interstitial H near the interface of orthorhombic Hf0.5Zr0.5O2(100) on amorphous SiO2, 6.2 Å into the orthorhombic Hf0.5Zr0.5O2 from interface 2, bonded to 1 O at charge +1, bonded to 1 Hf + 1 Zr at charge -1; TASK (remark: one site in one model; shallow levels aren't counted; its depth differs with its charge); stable charge q for EF at the VBM of orthorhombic Hf0.5Zr0.5O2: 1 e; stable charge state with the Fermi level at the CBM of orthorhombic Hf0.5Zr0.5O2: -1 e
O vacancy with 2 N in place of 2 O beside it near the interface of orthorhombic Hf0.5Zr0.5O2(100) on amorphous Al2O3, d_int = 0.0 Å (in a-Al2O3, from interface #1); TASK (remark: one site in one model; shallow levels aren't counted; involves a charge at which two N have bonded as N2 or its anion; the defect moves or rebonds away from this site; a nearby site is lower; a lower state of another sort isn't counted; includes a wider rearrangement of the stack; its depth differs with its charge); stable charge q for EF at the VBM of orthorhombic Hf0.5Zr0.5O2: 6 e; stable charge state with the Fermi level at the CBM of orthorhombic Hf0.5Zr0.5O2: -2 e